Relaxed structures from a DFT study of Al(CH3)3 adsorbed on Ru(10-15) precovered with 2.4 Me-amd per nm²

They can include metastable forms and reference structures, such as a clean host or a free molecule. Learned potentials proposed many of the starting structures, and made any amorphous part.

A slab (AlC19H45N8Ru100), relaxed in rev-vdW-DF2 with the first 50 atoms held:
173
Lattice="14.2115 0 0 -6.4626 11.9131 0 0 0 32.5" pbc="T T F"
Ru 7.378 0.919 6
Ru 6.086 3.301 6
Ru 4.793 5.684 6
Ru 3.501 8.067 6
Ru 2.208 10.449 6
Ru 0.273 0.148 6.134
Ru -1.02 2.53 6.134
Ru -2.312 4.913 6.134
Ru -3.605 7.296 6.134
Ru -4.897 9.678 6.134
Ru 4.793 1.058 6.803
Ru 3.501 3.441 6.803
Ru 2.208 5.824 6.803
Ru 0.916 8.206 6.803
Ru -0.377 10.589 6.803
Ru 11.899 0.287 6.937
Ru 10.607 2.67 6.937
Ru 9.314 5.053 6.937
Ru 8.022 7.435 6.937
Ru 6.729 9.818 6.937
Ru 2.208 1.198 7.607
Ru 0.916 3.581 7.607
Ru -0.377 5.963 7.607
Ru -1.669 8.346 7.607
Ru -2.962 10.729 7.607
Ru 9.314 0.427 7.741
Ru 8.022 2.81 7.741
Ru 6.729 5.192 7.741
Ru 5.437 7.575 7.741
Ru 4.144 9.957 7.741
Ru -0.377 1.338 8.411
Ru -1.669 3.72 8.411
Ru -2.962 6.103 8.411
Ru -4.254 8.485 8.411
Ru -5.547 10.868 8.411
Ru 6.729 0.567 8.544
Ru 5.437 2.949 8.544
Ru 4.144 5.332 8.544
Ru 2.852 7.714 8.544
Ru 1.559 10.097 8.544
Ru 11.25 1.477 9.214
Ru 9.957 3.86 9.214
Ru 8.665 6.242 9.214
Ru 7.372 8.625 9.214
Ru 6.08 11.008 9.214
Ru 4.144 0.706 9.348
Ru 2.852 3.089 9.348
Ru 1.559 5.471 9.348
Ru 0.267 7.854 9.348
Ru -1.026 10.237 9.348
Ru 8.663 1.62 10.018
Ru 7.372 4.003 10.023
Ru 6.088 6.389 10.027
Ru 4.793 8.769 10.019
Ru 3.504 11.147 10.015
Ru 1.569 0.852 10.122
Ru 0.281 3.23 10.125
Ru -1.014 5.614 10.121
Ru -2.308 7.995 10.122
Ru -3.596 10.379 10.12
Ru 6.072 1.756 10.769
Ru 4.787 4.145 10.778
Ru 3.498 6.526 10.76
Ru 2.202 8.907 10.786
Ru 0.917 11.293 10.763
Ru 10.597 5.739 10.939
Ru 9.296 8.136 10.944
Ru 8.011 10.519 10.939
Ru 13.173 0.996 10.955
Ru 11.882 3.364 10.956
Ru -0.404 9.036 11.648
Ru -1.684 11.424 11.647
Ru 10.579 1.116 11.702
Ru 3.49 1.89 11.651
Ru 9.279 3.495 11.726
Ru 2.195 4.265 11.654
Ru 7.995 5.88 11.735
Ru 0.897 6.646 11.656
Ru 6.701 8.274 11.737
Ru 5.428 10.655 11.722
Ru 0.881 2.031 12.341
Ru -0.414 4.387 12.345
Ru -1.711 6.786 12.345
Ru -2.996 9.166 12.34
Ru -4.273 11.542 12.325
Ru 7.927 1.241 12.476
Ru 6.663 3.595 12.473
Ru 5.376 6.024 12.471
Ru 4.08 8.373 12.48
Ru 2.786 10.771 12.469
Ru 12.518 2.202 13.15
Ru 11.341 4.595 13.121
Ru 9.998 6.967 13.082
Ru 8.704 9.378 13.135
Ru 1.607 8.584 13.215
Ru 7.503 11.748 13.153
Ru 5.448 1.375 13.304
Ru 4.187 3.848 13.299
Ru 2.847 6.181 13.286
Ru 0.305 10.94 13.287
N 11.296 1.859 14.804
H 5.3 11.722 14.765
H 10.032 0.142 14.926
H 3.043 1.617 14.882
N 10.608 4.074 14.942
H 7.894 7.258 14.915
N 8.093 9.325 15.09
C 11.041 0.483 15.238
N 4.914 0.725 15.177
H 0.711 6.54 15.222
N 7.77 11.618 15.204
C 10.506 2.799 15.345
H 6.307 3.325 15.335
N 4.467 4.319 15.297
N 2.644 5.75 15.274
H 10.248 6.096 15.318
N 0.18 11.095 15.328
H 0.163 1.786 15.366
H 8.774 5.078 15.375
C 9.848 5.109 15.629
H 1.868 9.887 15.551
C 3.592 1.103 15.682
C 7.911 8.015 15.713
C 7.891 10.435 15.816
H 8.772 1.667 15.873
C -0.829 11.765 15.9
H 3.01 0.207 15.962
C 0.061 0.914 16.026
C 5.659 3.884 16.024
C 3.572 5.068 15.959
C 1.471 6.278 15.972
H 6.942 7.944 16.238
C 1.061 10.298 16.177
H 11.124 0.378 16.337
C 9.455 2.392 16.351
H 6.231 4.75 16.41
H 8.726 7.766 16.417
H 3.643 1.787 16.55
H 4.559 7.906 16.482
H 4.59 9.673 16.459
H 13.345 1.052 16.612
H 1.024 5.526 16.646
H 1.708 7.188 16.553
H 0.912 0.908 16.729
H 8.854 3.239 16.692
H 9.973 5.062 16.727
H 0.53 9.454 16.653
H 5.419 3.22 16.875
H 1.535 10.907 16.971
C 4.385 8.799 17.102
H 9.896 1.898 17.231
H 3.302 8.838 17.319
C 7.833 10.377 17.324
C -1.174 11.494 17.345
H -1.659 10.507 17.442
C 3.639 5.141 17.466
H 7.821 9.345 17.693
H 6.96 10.931 17.708
H 4.612 0.336 17.756
H 4.639 5.466 17.787
H -5.491 10.862 17.764
H 3.463 4.15 17.916
H 2.907 5.843 17.876
H -0.269 11.469 17.966
H 6.824 6.709 18.584
Al 5.39 8.879 18.788
C 6.496 7.368 19.404
H 4.691 11.292 19.462
H 7.394 7.697 19.95
C 5.139 10.427 19.976
H 5.923 6.739 20.108
H 6.08 10.761 20.442
H 4.462 10.165 20.808

A slab (AlC19H45N8Ru100), relaxed in rev-vdW-DF2 with the first 50 atoms held:
173
Lattice="14.2115 0 0 -6.4626 11.9131 0 0 0 32.5" pbc="T T F"
Ru 7.378 0.919 6
Ru 6.086 3.301 6
Ru 4.793 5.684 6
Ru 3.501 8.067 6
Ru 2.208 10.449 6
Ru 0.273 0.148 6.134
Ru -1.02 2.53 6.134
Ru -2.312 4.913 6.134
Ru -3.605 7.296 6.134
Ru -4.897 9.678 6.134
Ru 4.793 1.058 6.803
Ru 3.501 3.441 6.803
Ru 2.208 5.824 6.803
Ru 0.916 8.206 6.803
Ru -0.377 10.589 6.803
Ru 11.899 0.287 6.937
Ru 10.607 2.67 6.937
Ru 9.314 5.053 6.937
Ru 8.022 7.435 6.937
Ru 6.729 9.818 6.937
Ru 2.208 1.198 7.607
Ru 0.916 3.581 7.607
Ru -0.377 5.963 7.607
Ru -1.669 8.346 7.607
Ru -2.962 10.729 7.607
Ru 9.314 0.427 7.741
Ru 8.022 2.81 7.741
Ru 6.729 5.192 7.741
Ru 5.437 7.575 7.741
Ru 4.144 9.957 7.741
Ru -0.377 1.338 8.411
Ru -1.669 3.72 8.411
Ru -2.962 6.103 8.411
Ru -4.254 8.485 8.411
Ru -5.547 10.868 8.411
Ru 6.729 0.567 8.544
Ru 5.437 2.949 8.544
Ru 4.144 5.332 8.544
Ru 2.852 7.714 8.544
Ru 1.559 10.097 8.544
Ru 11.25 1.477 9.214
Ru 9.957 3.86 9.214
Ru 8.665 6.242 9.214
Ru 7.372 8.625 9.214
Ru 6.08 11.008 9.214
Ru 4.144 0.706 9.348
Ru 2.852 3.089 9.348
Ru 1.559 5.471 9.348
Ru 0.267 7.854 9.348
Ru -1.026 10.237 9.348
Ru 8.663 1.619 10.017
Ru 7.373 4.003 10.021
Ru 6.089 6.388 10.027
Ru 4.792 8.77 10.019
Ru 3.504 11.147 10.015
Ru 1.569 0.852 10.122
Ru 0.281 3.231 10.126
Ru -1.014 5.614 10.122
Ru -2.307 7.995 10.123
Ru -3.595 10.379 10.12
Ru 6.073 1.755 10.766
Ru 4.786 4.145 10.78
Ru 3.498 6.527 10.76
Ru 2.202 8.908 10.786
Ru 0.917 11.294 10.765
Ru 10.597 5.74 10.939
Ru 9.296 8.137 10.946
Ru 8.013 10.518 10.939
Ru 13.173 0.997 10.955
Ru 11.883 3.364 10.956
Ru -0.403 9.037 11.648
Ru -1.683 11.425 11.648
Ru 10.579 1.117 11.701
Ru 3.49 1.888 11.651
Ru 9.279 3.495 11.726
Ru 2.195 4.265 11.653
Ru 7.996 5.881 11.733
Ru 0.897 6.647 11.654
Ru 6.701 8.274 11.733
Ru 5.427 10.655 11.721
Ru 0.88 2.028 12.342
Ru -0.413 4.389 12.347
Ru -1.711 6.788 12.345
Ru -2.998 9.167 12.342
Ru -4.272 11.544 12.327
Ru 7.928 1.243 12.475
Ru 6.669 3.598 12.469
Ru 5.379 6.026 12.468
Ru 4.079 8.375 12.479
Ru 2.787 10.772 12.469
Ru 11.341 4.599 13.118
Ru 9.998 6.969 13.083
Ru 8.698 9.376 13.139
Ru 12.52 2.205 13.152
Ru 1.609 8.584 13.213
Ru 7.506 11.748 13.153
Ru 5.448 1.376 13.301
Ru 4.188 3.848 13.293
Ru 2.851 6.173 13.281
Ru 0.307 10.943 13.291
H 5.272 11.735 14.743
N 11.289 1.874 14.805
H 10.011 0.169 14.932
H 3.067 1.629 14.908
N 10.603 4.09 14.938
H 7.748 7.234 14.872
N 7.981 9.3 15.06
C 11.026 0.497 15.233
N 4.95 0.762 15.193
H 6.452 3.467 15.191
N 7.744 11.599 15.203
C 10.493 2.815 15.338
N 4.559 4.357 15.273
H 8.761 5.092 15.345
N 2.78 5.844 15.298
H 10.232 6.116 15.304
N 0.209 11.121 15.337
H 0.354 1.738 15.355
H 0.989 6.915 15.359
C 9.832 5.127 15.612
H 1.879 9.888 15.56
C 3.643 1.167 15.721
C 7.686 8 15.657
H 8.721 1.721 15.809
C 7.771 10.402 15.799
C 5.79 3.926 15.94
C -0.78 11.815 15.918
C 0.086 0.901 16.015
C 3.736 5.168 15.952
H 3.074 0.29 16.076
C 1.746 6.539 16.063
H 6.658 7.963 16.064
C 1.093 10.331 16.19
H 11.127 0.379 16.329
C 9.421 2.406 16.321
H 6.324 4.778 16.399
H 13.338 1.162 16.492
H 3.719 1.907 16.539
H 8.397 7.739 16.464
H 2.15 7.396 16.631
H 5.606 3.164 16.72
H 8.843 3.259 16.686
H 9.943 5.085 16.712
H 0.555 9.511 16.699
H 0.861 0.815 16.797
H 1.228 5.858 16.762
H 1.592 10.952 16.959
H 9.835 1.868 17.187
C 7.544 10.253 17.283
C 3.923 5.368 17.436
C -1.077 11.595 17.381
H 6.592 9.727 17.461
H -1.511 10.593 17.539
H 4.55 6.26 17.619
H 8.336 9.647 17.749
H 4.686 0.424 17.775
H 7.495 11.217 17.794
H 4.417 4.512 17.908
H 2.966 5.536 17.942
H -0.155 11.643 17.977
H 5.811 1.896 19.865
H 4.222 2.707 19.854
H 5.69 3.616 20.239
C 5.187 2.643 20.381
Al 4.987 2.267 22.303
H 2.44 2.638 22.604
H 7.408 1.431 22.767
C 3.334 2.787 23.229
C 6.444 1.402 23.296
H 6.206 0.338 23.469
H 3.36 3.863 23.476
H 3.182 2.25 24.176
H 6.588 1.847 24.293
